DFT results

formula; symmetry; system; method; remark; result
(10-10)-oriented Sn3AuCa3Ge2 surface; P-62m; 6.5 Å slab; HSE06 hybrid DFT; doubtful: it includes the strain energy of another functional's geometry; surface energy 0.56 J/m²
(010)-oriented WTi2 surface; P2_1/m; 4.5 Å slab; r2SCAN meta-GGA; -; surface energy 2.26 J/m²
CsCl-type PbLi; -; nickel on the lithium site, doped with 6.25% nickel; DFT (PBEsol); -; density of states within about 0.4 eV of the Fermi level 0.372 states/eV per atom
(001)-oriented ZnRh2La2 surface; C2/c; 7.7 Å slab; HISS; doubtful: it includes the strain energy of another functional's geometry; surface energy 1.24 J/m²
GaRhSb; F-43m; bismuth on the antimony site, 1 of 8 replaced; r2SCAN meta-GGA; -; "lattice constant a 6.148 Å; mean distance from the doped site to its 4 nearest neighbours 2.742 Å; change in volume per atom 1.101 %"
SiSTe; P2_1/c; -; TASK; -; mean electron mass 0.63 electron masses
AlHf4Ge7; C2; neutral hafnium vacancy (next to 2 Al and 8 Ge), supercell of 48 atoms; r2SCAN meta-GGA; -; density of states within about 0.4 eV of the Fermi level 0.258 states/eV per atom
D03 Mn3Si; -; rhodium on the silicon site, doped with 6.25% rhodium; r2SCAN meta-GGA; doubtful: the cells may be in different spin or electronic states, so their differences needn't come from the stated change; "lattice constant a 5.678 Å; mean distance from the doped site to its 8 nearest neighbours 2.563 Å; change in volume per atom 5.947 %"
HgCu2SiSeSTe2; Cm; -; HSE06 hybrid DFT; -; computed band gap 1.10 eV
(110)-oriented AlY8 surface; I4/mmm; 14.8 Å slab; AM05; -; computed band gap 0.00 eV
(001)-oriented AlIn2Sr2 surface; C2/m; 10.5 Å slab; OFR2; -; work function 2.93 eV
reidite (ZrSiO4); -; ruthenium on the zirconium site, 1 of 4 replaced; HSE06 hybrid DFT; doubtful: it includes the strain energy of another functional's geometry; substitution energy 10.28 eV